First-principles data

## Pb$_2$RuTaO$_6$ (P4/mmm), uniaxially strained by +2% along [001]
DFT-PBEsol results
magnetic moment: 0.10 μB/atom